DFT results

[r²SCAN] Hf2Zr2C3 [C2/m], interstitial H: binding energy of a single interstitial H atom = 0.85 eV, lattice volume expansion due to a single hydrogen interstitial = -0.4 Å³, change in total magnetization of the cell upon insertion of one H atom = 0.00 μB
[r²SCAN] orthorhombic SnZnN₂ [Pna2₁], H interstitial (Hᵢ) (remark: in a cell of 16 atoms, may include the filling of a band): binding energy of a single interstitial H atom = -1.13 eV
[r²SCAN] m-MgB₁₂C₂, H interstitial (Hᵢ): binding energy of a single interstitial H atom = -2.37 eV, lattice volume expansion due to a single hydrogen interstitial = 1.0 Å³, change in total magnetization of the cell upon insertion of one H atom = 0.00 μB
[r²SCAN] Ta₂HfC₃ [Immm], H interstitial (Hᵢ): binding energy of a single interstitial H atom = -1.82 eV, lattice volume expansion due to a single hydrogen interstitial = 3.2 Å³, change in total magnetization of the cell upon insertion of one H atom = 0.00 μB
[r2SCAN+U] FeMg₇Si₄O₁₆ [P-1], H interstitial (Hᵢ): binding energy of a single interstitial H atom = -2.40 eV, lattice volume expansion due to a single hydrogen interstitial = 3.4 Å³, change in total magnetization of the cell upon insertion of one H atom = 1 μB
[BEEF-vdW] TaIrGe [F-43m], interstitial H (remark: in a cell of 12 atoms, may include the filling of a band): binding energy of a single interstitial H atom = -1.78 eV
[r²SCAN] Os₃Ti₂Si [P6₃/mmc], H interstitial (Hᵢ): binding energy of a single interstitial H atom = 0.22 eV, lattice volume expansion due to a single hydrogen interstitial = 0.9 Å³, change in total magnetization of the cell upon insertion of one H atom = 0.00 μB
[r²SCAN] ordered W₀.₅Mo₀.₅ [Cmmm], H interstitial (Hᵢ): binding energy of a single interstitial H atom = -0.69 eV, lattice volume expansion due to a single hydrogen interstitial = 2.8 Å³, change in total magnetization of the cell upon insertion of one H atom = 0.00 μB
[r²SCAN] AlZnPd₂ [Fm-3m], H interstitial (Hᵢ) (remark: in a cell of 16 atoms): binding energy of a single interstitial H atom = -0.92 eV, lattice volume expansion due to a single hydrogen interstitial = 4.2 Å³
[r²SCAN] Bi₂Pd₁₅Ca₃ [P-6m2], H interstitial (Hᵢ): binding energy of a single interstitial H atom = 0.83 eV, lattice volume expansion due to a single hydrogen interstitial = 3.3 Å³, change in total magnetization of the cell upon insertion of one H atom = 0.00 μB
[r²SCAN] Co2FeGa [Fm-3m], interstitial H (remark: in a cell of 16 atoms): binding energy of a single interstitial H atom = -0.69 eV, lattice volume expansion due to a single hydrogen interstitial = 4.1 Å³
[r²SCAN] Ni8Pt [I4/mmm], interstitial H (remark: in a cell of 18 atoms): binding energy of a single interstitial H atom = -0.20 eV, lattice volume expansion due to a single hydrogen interstitial = 2.0 Å³
[r²SCAN] orthorhombic perovskite AlScO₃, H interstitial (Hᵢ): binding energy of a single interstitial H atom = -3.59 eV, lattice volume expansion due to a single hydrogen interstitial = 3.0 Å³, change in total magnetization of the cell upon insertion of one H atom = 1 μB
[r²SCAN] PtSi [P2₁2₁2₁], H interstitial (Hᵢ): binding energy of a single interstitial H atom = -1.43 eV, lattice volume expansion due to a single hydrogen interstitial = 6.7 Å³, change in total magnetization of the cell upon insertion of one H atom = 0.00 μB
[r²SCAN] Ir2ZnSi [Fm-3m], interstitial H: binding energy of a single interstitial H atom = -0.90 eV, lattice volume expansion due to a single hydrogen interstitial = 6.1 Å³, change in total magnetization of the cell upon insertion of one H atom = 0.00 μB
[r²SCAN] Ga₃CaSi [I4mm], H interstitial (Hᵢ) (remark: in a cell of 10 atoms): binding energy of a single interstitial H atom = -0.46 eV, lattice volume expansion due to a single hydrogen interstitial = 13.6 Å³
[r²SCAN] Pt₄BaK [F-43m], H interstitial (Hᵢ) (remark: in a cell of 12 atoms): binding energy of a single interstitial H atom = -0.11 eV, lattice volume expansion due to a single hydrogen interstitial = 6.0 Å³
[r²SCAN] Pt₂LaSr [Amm2], H interstitial (Hᵢ): binding energy of a single interstitial H atom = 0.29 eV, lattice volume expansion due to a single hydrogen interstitial = 6.4 Å³, change in total magnetization of the cell upon insertion of one H atom = 0.00 μB
[r²SCAN] FeMn₃Si₄ [R3], H interstitial (Hᵢ): binding energy of a single interstitial H atom = -0.64 eV, lattice volume expansion due to a single hydrogen interstitial = 1.4 Å³, change in total magnetization of the cell upon insertion of one H atom = -0.66 μB, net moment loss −ΔM on addition of one H atom = 0.66 μB
[BEEF-vdW] NiScEr [Pm], H interstitial (Hᵢ) (remark: 4f moments left out): binding energy of a single interstitial H atom = 0.58 eV, lattice volume expansion due to a single hydrogen interstitial = 1.6 Å³, change in total magnetization of the cell upon insertion of one H atom = 0.00 μB
[r2SCAN+U] ahrensite (Fe₂SiO₄), H interstitial (Hᵢ): binding energy of a single interstitial H atom = -2.25 eV, lattice volume expansion due to a single hydrogen interstitial = 6.6 Å³, change in total magnetization of the cell upon insertion of one H atom = 1 μB
[r²SCAN] SmDyAl2O6 [Pmn21], interstitial H (remark: 4f moments left out): binding energy of a single interstitial H atom = -3.49 eV, lattice volume expansion due to a single hydrogen interstitial = 4.0 Å³, change in total magnetization of the cell upon insertion of one H atom = 1 μB
[r²SCAN] chalcopyrite Ga₀.₅Al₀.₅P, H interstitial (Hᵢ): binding energy of a single interstitial H atom = -1.89 eV, lattice volume expansion due to a single hydrogen interstitial = 9.2 Å³, change in total magnetization of the cell upon insertion of one H atom = 0.00 μB
[r2SCAN+U] spessartine (Al₂Mn₃Si₃O₁₂), H interstitial (Hᵢ): binding energy of a single interstitial H atom = -2.59 eV, lattice volume expansion due to a single hydrogen interstitial = 3.0 Å³, change in total magnetization of the cell upon insertion of one H atom = 1 μB
[r²SCAN] Ni₄CaB [P6/mmm], H interstitial (Hᵢ): binding energy of a single interstitial H atom = 0.51 eV, lattice volume expansion due to a single hydrogen interstitial = 2.7 Å³, change in total magnetization of the cell upon insertion of one H atom = 0.00 μB
[r²SCAN] Fe2MnGe [P21/m], interstitial H (remark: in a cell of 16 atoms): binding energy of a single interstitial H atom = -0.17 eV, lattice volume expansion due to a single hydrogen interstitial = 0.0 Å³
[r²SCAN] L10 NiCo, H interstitial (Hᵢ): binding energy of a single interstitial H atom = -0.23 eV, lattice volume expansion due to a single hydrogen interstitial = 2.5 Å³, change in total magnetization of the cell upon insertion of one H atom = -0.18 μB, net moment loss −ΔM on addition of one H atom = 0.18 μB
[r²SCAN] Ga₂Be₄Th₅Ge₂Si₃ [P-6m2], H interstitial (Hᵢ): binding energy of a single interstitial H atom = 0.35 eV, lattice volume expansion due to a single hydrogen interstitial = 1.7 Å³, change in total magnetization of the cell upon insertion of one H atom = 0.00 μB
[r²SCAN] InPt₂Sm₅ [I4/mcm], H interstitial (Hᵢ) (remark: 4f moments left out): binding energy of a single interstitial H atom = 1.11 eV, lattice volume expansion due to a single hydrogen interstitial = 0.6 Å³, change in total magnetization of the cell upon insertion of one H atom = -1.27 μB
[r²SCAN] Rh₆BaSiAs₃ [P-6m2], H interstitial (Hᵢ): binding energy of a single interstitial H atom = -0.62 eV, lattice volume expansion due to a single hydrogen interstitial = 3.3 Å³, change in total magnetization of the cell upon insertion of one H atom = 0.00 μB
[r²SCAN] AlSmCaGeO₆ [Pc], H interstitial (Hᵢ) (remark: 4f moments left out): binding energy of a single interstitial H atom = -3.32 eV, lattice volume expansion due to a single hydrogen interstitial = 13.7 Å³, change in total magnetization of the cell upon insertion of one H atom = 1 μB
[r2SCAN+rVV10] TbYB4 [P6/mmm], interstitial H (remark: in a cell of 18 atoms): binding energy of a single interstitial H atom = -0.01 eV, lattice volume expansion due to a single hydrogen interstitial = 1.7 Å³